Formula; Space group; Case; Functional; Remark; Result; measured
Rh2Pt3; I4/mmm; (110) surface, 3.9 Å film; DFT-PBEsol; -; WF 5.72 eV; -
ZrSn3S8; Cm; -; rev-vdW-DF2; doubtful: the gap is so narrow that the bands may be crossed or inverted; theoretical Eg 0.14 eV; -
VHfTaO6 (100) surface; P4_2nm; d_slab = 7.1 Å; hybrid DFT (HSE06); -; magnetization M 0.22 μ_B/atom; -
Sr2PdCuAs4; -; (110)-oriented film, around 8 Å in thickness, indices relative to the ordered structure's axes, outermost Pd exchanged for Ni; DFT (r2SCAN); -; WF 3.72 eV; -
Ti4AuInN2; P-6m2; Sn substituting for In, 1 in 4; DFT (r2SCAN); -; "a-axis lattice constant 3.061 angstrom; unit-cell edge length c 13.66 angstrom; mean dopant-site bond length (CN = 12) 3.008 angstrom; ΔV_atom/V_atom -0.148 %"; -
Ba3O (110) surface; Cmme; d_slab = 12.0 Å; DFT (LDA); -; WF 2.36 eV; -
TiPdNiAl; F-43m; (110) surface, 10.6 Å film; DFT-PBEsol; -; density of electronic states g(E) within roughly 0.2 eV on either side of the Fermi level 0.774 states/eV per atom; -
Zr5Te4; I4/m; Se replacing Te (Se_{Te}), substituted fraction x = 1/12; HISS; -; density of electronic states g(E) within roughly 0.4 eV on either side of the Fermi level 0.510 states/eV per atom; -
Ni6Au2Sn7Pb5; Pm; -; DFT (r2SCAN); -; "density of electronic states g(E) within roughly 0.4 eV on either side of the Fermi level 0.408 states/eV per atom; mixing energy relative to Ni3AuSn6 and Ni3AuPb6 in the R-3m structure 18.56 meV/atom"; -
B1 UAs; -; -; DFT-PBEsol; -; "density of electronic states g(E) within roughly 0.2 eV on either side of the Fermi level 2.972 states/eV per atom; mean magnitude of the group velocity on the Fermi surface 1.223 10⁵ m/s; spin polarization near the Fermi level 71.11 %; largest atomic spin magnetic moment 1.843 μB"; ordered moment 1.89 μB (for U)
CaFeC; -; (100) film, about 12 Å thick (on the ordered crystal's own axes), with Y for the outermost Ca; DFT (r2SCAN); -; density of electronic states g(E) within roughly 0.2 eV on either side of the Fermi level 0.623 states/eV per atom; -
W2TiSi2C5; P3m1; -; hybrid DFT (HSE06); -; density of electronic states g(E) within roughly 0.4 eV on either side of the Fermi level 0.312 states/eV per atom; -
AgZn7Ga4; P-3m1; neutral Ag vacancy, 48-atom cell; hybrid DFT (HSE06); -; density of electronic states g(E) within roughly 0.4 eV on either side of the Fermi level 0.280 states/eV per atom; -
Ti2ZnO; Cmcm; (001) surface, 10.3 Å film; DFT (r2SCAN); -; density of electronic states g(E) within roughly 0.2 eV on either side of the Fermi level 0.637 states/eV per atom; -
La2Pt3NiGa4; P-4m2; neutral Ni-on-Pt antisite (Ni_{Pt}) (4-fold site), supercell size: 30 atoms; N12; -; density of electronic states g(E) within roughly 0.4 eV on either side of the Fermi level 0.715 states/eV per atom; -
θ-Al2O3 (001) surface; -; d_slab = 10.9 Å; PBEsol+D3(BJ); -; E_vac − E_VBM 6.60 eV; -